Simulation summary

With r2SCAN with independent particles and G0W0's gap, we obtain for Mg6NbO8 in Cmme (gap: G0W0, wavelength: 589, thickness: 500) an abs. coeff. (589 nm) of 0.00 per μm, a theoretical maximum solar cell efficiency for a film 500 nm thick of 3.1 % and an independent-particle electronic dielectric constant of 3.50.

With r2SCAN+U with independent particles and HSE06's gap, we obtain for 2H-CuFeO2 in P63/mmc (gap: HSE06, wavelength: 589, thickness: 30) an abs. coeff. (589 nm) of 7.79 per μm, a theoretical maximum solar cell efficiency for a film 30 nm thick of 11.8 % and an independent-particle electronic dielectric constant of 6.64.

Calculations on LiLuMg<sub>18</sub>S<sub>4</sub>Se<sub>16</sub> in P3m1, no. 156 (gap: G0W0, wavelength: 589, thickness: 500) with r2SCAN with independent particles and G0W0's gap yield an abs. coeff. (589 nm) of 0.00 per μm, a theoretical maximum solar cell efficiency for a film 500 nm thick of 3.6 % and an independent-particle electronic dielectric constant of 5.14.

Calculations on Mn3Fe5O12 in R-3 (gap: own, wavelength: 589, thickness: 500) with r2SCAN+U with independent particles and r2SCAN+U's gap yield an abs. coeff. (589 nm) of 3.40 per μm, a theoretical maximum solar cell efficiency for a film 500 nm thick of 26.9 % and an independent-particle electronic dielectric constant of 6.23.